Tl2Ge2O7 [P21/c]
functional: HSE
calculated band gap: 2.01 eV

TlPbBiMg3In2O12 [No. 146]
functional: r²SCAN
calculated band gap: 1.26 eV

Mg2Pd2Si [No. 15]
functional: r²SCAN
calculated band gap: 0.00 eV

HfO(OH)2 [No. 14]
functional: HSE
calculated band gap: 6.63 eV

ZrSi3 [Cmcm]
functional: r²SCAN
calculated band gap: 0.00 eV

Ca3ZnZr2Ti2O12 [P42]
functional: r²SCAN
calculated band gap: 3.44 eV

alpha-Ga2O3 [R-3c]
functional: G0W0 with spin-orbit coupling
calculated band gap: 5.22 eV
observed: band gap = 5.1 eV (α, corundum)

Hf6ZrSnO16 [No. 111]
functional: G0W0 with spin-orbit coupling
calculated band gap: 6.66 eV

In3Sn4O12 [R3]
functional: r²SCAN
calculated band gap: 0.00 eV

RbBeNbO4 [No. 159]
functional: r²SCAN
calculated band gap: 5.11 eV

RhVO4 [I41md]
functional: HSE
calculated band gap: 1.34 eV

Rb2K2Ge9 [No. 107]
functional: HSE
calculated band gap: 1.47 eV

ScHTe [No. 194]
functional: HSE
calculated band gap: 1.53 eV

PrIr3Ga2 [No. 191]
functional: r²SCAN
remark: 4f levels left out
calculated band gap: 0.00 eV

ErRuIr [No. 74]
functional: r²SCAN
remark: 4f levels left out
calculated band gap: 0.00 eV

LaY2BiTa2O12 [No. 13]
functional: DD-RSH-CAM with spin-orbit coupling
calculated band gap: 4.27 eV

CsK2YNb2O8 [No. 164]
functional: G0W0 with spin-orbit coupling
calculated band gap: 6.87 eV

Ni9Ge2Si [No. 123]
functional: r²SCAN
calculated band gap: 0.00 eV

YCo2B2 [No. 139]
functional: r²SCAN
calculated band gap: 0.00 eV

ZrTa3W4 [No. 229]
functional: r²SCAN
calculated band gap: 0.00 eV

NaSi2N3 [No. 169]
functional: HSE
calculated band gap: 4.84 eV

Mg4HgAl2Te4Se4 [No. 119]
functional: HSE
calculated band gap: 2.01 eV

BeGa2SiAs4 [No. 121]
functional: G0W0 with spin-orbit coupling
calculated band gap: 1.92 eV

MoTe3O12 [No. 2]
functional: r2SCAN+rVV10
calculated band gap: 2.12 eV

CuBeAlSi2S7 [No. 144]
functional: r²SCAN
calculated band gap: 2.09 eV

Ba4PbTi2SnO12 [No. 123]
functional: HSE
calculated band gap: 2.93 eV

Zr9O10 [Amm2]
functional: HSE
calculated band gap: 0.42 eV

Ta3N [I4/mmm]
functional: r²SCAN
calculated band gap: 0.00 eV

NiTi2Te4 [No. 12]
functional: r²SCAN
calculated band gap: 0.00 eV

Tl2ZnSnO6 [No. 73]
functional: HSE
calculated band gap: 1.33 eV

Ta6CN2 [No. 149]
functional: r2SCAN+rVV10
calculated band gap: 0.00 eV

ZrTa2C2 [No. 71]
functional: r²SCAN
calculated band gap: 0.00 eV